HISS run on diamond cubic Si (Fd-3m), interstitial Nb, net spin 1 μB at charge 0 and 0 μB at charge -1 (remark: such values missed their lab check) finished: relaxation energy (charge 0, from the geometry of charge -1) = 0.09 eV, Huang Rhys factor (charge 0, from the geometry of charge -1) = 3.3, effective phonon energy (charge 0, along the 0/-1 configuration coordinate) = 26 meV, relaxation energy (charge -1, from the geometry of charge 0) = 0.08 eV, Huang Rhys factor (charge -1, from the geometry of charge 0) = 3.0, effective phonon energy (charge -1, along the 0/-1 configuration coordinate) = 27 meV
HISS run on wurtzite aluminum nitride, Ni incorporated on the Al sublattice, total magnetic moment 3 μB for q = 0 and 2 μB for q = -1 (remark: such values missed their lab check) finished: relaxation energy (charge 0, from the geometry of charge -1) = 0.73 eV, Huang Rhys factor (charge 0, from the geometry of charge -1) = 8.5, effective phonon energy (charge 0, along the 0/-1 configuration coordinate) = 79 meV, relaxation energy (charge -1, from the geometry of charge 0) = 0.76 eV, Huang Rhys factor (charge -1, from the geometry of charge 0) = 9.0, effective phonon energy (charge -1, along the 0/-1 configuration coordinate) = 77 meV
DFT-HSE06 run on alpha-quartz silica, Ga incorporated on the Si sublattice adjacent to the H interstitial, spin magnetic moments of 1 and 0 μB in charge states -1 and -2, respectively, metastable in charge state -2 (remark: it has rearranged away from the named sites; one charge is never the lowest (negative U); the pair isn't bound at some charges; such values missed their lab check) finished: relaxation energy (charge -1, from the geometry of charge -2) = 2.29 eV, Huang Rhys factor (charge -1, from the geometry of charge -2) = 100, effective phonon energy (charge -1, along the -1/-2 configuration coordinate) = 20 meV, relaxation energy (charge -2, from the geometry of charge -1) = 1.97 eV, Huang Rhys factor (charge -2, from the geometry of charge -1) = 60, effective phonon energy (charge -2, along the -1/-2 configuration coordinate) = 29 meV
DD-r2SCAN run on m-hafnium oxide, Ca incorporated on the Hf sublattice, total magnetic moment 1 μB for q = -1 and 0 μB for q = -2 (remark: one charge is never the lowest (negative U); from an extrapolated curve; such values missed their lab check) finished: relaxation energy (charge -1, from the geometry of charge -2) = 1.22 eV, Huang Rhys factor (charge -1, from the geometry of charge -2) = 36
DD-r2SCAN run on alpha-Al2O3 (R-3c), Se on O's site, net spin 1 μB at charge +5 and 0 μB at charge +4 (remark: it has rearranged away from the named sites; an unsure charge correction; such values missed their lab check) finished: relaxation energy (charge +5, from the geometry of charge +4) = 1.41 eV, Huang Rhys factor (charge +5, from the geometry of charge +4) = 35, effective phonon energy (charge +5, along the +5/+4 configuration coordinate) = 33 meV, relaxation energy (charge +4, from the geometry of charge +5) = 1.37 eV, Huang Rhys factor (charge +4, from the geometry of charge +5) = 28, effective phonon energy (charge +4, along the +5/+4 configuration coordinate) = 41 meV
DFT-HSE06 run on HfSiO4 (I41/amd), P on Si's site, net spin 0 μB at charge -1 and 1 μB at charge -2 (remark: it has rearranged away from the named sites; one charge is never the lowest (negative U); from an extrapolated curve; such values missed their lab check) finished: relaxation energy (charge -2, from the geometry of charge -1) = 2.41 eV, Huang Rhys factor (charge -2, from the geometry of charge -1) = 57
HISS run on monoclinic zirconia, Co incorporated on the Zr sublattice, total magnetic moment 5 μB for q = 0 and 4 μB for q = -1 (remark: such values missed their lab check) finished: relaxation energy (charge 0, from the geometry of charge -1) = 1.43 eV, Huang Rhys factor (charge 0, from the geometry of charge -1) = 38, effective phonon energy (charge 0, along the 0/-1 configuration coordinate) = 33 meV, relaxation energy (charge -1, from the geometry of charge 0) = 1.47 eV, Huang Rhys factor (charge -1, from the geometry of charge 0) = 38, effective phonon energy (charge -1, along the 0/-1 configuration coordinate) = 34 meV
HISS run on InGaZnO4 (P2/m), Se on O's site, with its cations ordered, on the O site with 1 Ga + 3 In neighbours at a mean 2.15 Å, net spin 1 μB at charge +1 and 0 μB at charge 0, in a metastable form at charge +1 (remark: one charge is never the lowest (negative U); such values missed their lab check) finished: relaxation energy (charge +1, from the geometry of charge 0) = 0.84 eV, Huang Rhys factor (charge +1, from the geometry of charge 0) = 28, effective phonon energy (charge +1, along the +1/0 configuration coordinate) = 24 meV, relaxation energy (charge 0, from the geometry of charge +1) = 1.08 eV, Huang Rhys factor (charge 0, from the geometry of charge +1) = 33, effective phonon energy (charge 0, along the +1/0 configuration coordinate) = 28 meV
DD-r2SCAN run on ordered Hf₀.₅Zr₀.₅O₂ (Pc, #7), H interstitial, total magnetic moment 0 μB for q = +1 and 1 μB for q = 0 (remark: one charge is never the lowest (negative U); such values missed their lab check) finished: relaxation energy (charge +1, from the geometry of charge 0) = 1.29 eV, Huang Rhys factor (charge +1, from the geometry of charge 0) = 25, effective phonon energy (charge +1, along the +1/0 configuration coordinate) = 47 meV, effective phonon energy (charge 0, along the +1/0 configuration coordinate) = 45 meV
DFT-HSE06 run on β-silicon nitride, Zn incorporated on the Si sublattice, total magnetic moment 1 μB for q = +1 and 2 μB for q = 0 (remark: the spin is unsure; a lower electronic state was found; such values missed their lab check) finished: relaxation energy (charge 0, from the geometry of charge +1) = 3.98 eV
HISS run on CuAu-I ordered In₀.₅Ga₀.₅As (P-4m2, #115), vacant In site, total magnetic moment 1 μB for q = 0 and 2 μB for q = -1 (remark: from an extrapolated curve; such values missed their lab check) finished: relaxation energy (charge 0, from the geometry of charge -1) = 0.15 eV
DD-r2SCAN run on diamond (carbon), substitutional Cu impurity, total magnetic moment 2 μB for q = +1 and 3 μB for q = 0 (remark: the spin is unsure; such values missed their lab check) finished: relaxation energy (charge +1, from the geometry of charge 0) = 0.17 eV, Huang Rhys factor (charge +1, from the geometry of charge 0) = 3.8, effective phonon energy (charge +1, along the +1/0 configuration coordinate) = 45 meV, relaxation energy (charge 0, from the geometry of charge +1) = 0.17 eV, Huang Rhys factor (charge 0, from the geometry of charge +1) = 3.8, effective phonon energy (charge 0, along the +1/0 configuration coordinate) = 46 meV
DFT-r2SCAN run on 4H-silicon carbide, F incorporated on the C sublattice adjacent to a vacant Si site, Si_h–C_k site pair, total magnetization 1 μ_B (q = +2) and 2 μ_B (q = +1) (remark: may be a broken-symmetry spin state; such values missed their lab check) finished: relaxation energy (charge +2, from the geometry of charge +1) = 0.25 eV, Huang Rhys factor (charge +2, from the geometry of charge +1) = 3.7, effective phonon energy (charge +2, along the +2/+1 configuration coordinate) = 54 meV, relaxation energy (charge +1, from the geometry of charge +2) = 0.25 eV, Huang Rhys factor (charge +1, from the geometry of charge +2) = 3.7, effective phonon energy (charge +1, along the +2/+1 configuration coordinate) = 55 meV
DD-r2SCAN run on zinc blende Si₀.₅Ge₀.₅, Se incorporated on the Si sublattice, alloy with ordered site occupancy, spin-only moment 1 μ_B at charge state +1, 0 μ_B at charge state 0 (remark: such values missed their lab check) finished: relaxation energy (charge +1, from the geometry of charge 0) = 0.03 eV, Huang Rhys factor (charge +1, from the geometry of charge 0) = 0.94, effective phonon energy (charge +1, along the +1/0 configuration coordinate) = 28 meV, relaxation energy (charge 0, from the geometry of charge +1) = 0.03 eV, Huang Rhys factor (charge 0, from the geometry of charge +1) = 0.93, effective phonon energy (charge 0, along the +1/0 configuration coordinate) = 28 meV
DD-r2SCAN run on bixbyite indium oxide (Ia-3, #206), vacant O site adjacent to the H interstitial, spin magnetic moments of 1 and 0 μB in charge states +2 and +1, respectively, metastable in charge state +1 (remark: one charge is never the lowest (negative U); the pair isn't bound at some charges; such values missed their lab check) finished: relaxation energy (charge +2, from the geometry of charge +1) = 0.67 eV, Huang Rhys factor (charge +2, from the geometry of charge +1) = 28, effective phonon energy (charge +2, along the +2/+1 configuration coordinate) = 18 meV, effective phonon energy (charge +1, along the +2/+1 configuration coordinate) = 17 meV
DFT-r2SCAN run on wurtzite GaN (P63mc), Zn on Ga's site, net spin 1 μB at charge 0 and 0 μB at charge -1 (remark: depends on the cell's size; such values missed their lab check) finished: relaxation energy (charge 0, from the geometry of charge -1) = 0.17 eV, Huang Rhys factor (charge 0, from the geometry of charge -1) = 2.4, effective phonon energy (charge 0, along the 0/-1 configuration coordinate) = 33 meV, relaxation energy (charge -1, from the geometry of charge 0) = 0.18 eV, Huang Rhys factor (charge -1, from the geometry of charge 0) = 2.6, effective phonon energy (charge -1, along the 0/-1 configuration coordinate) = 40 meV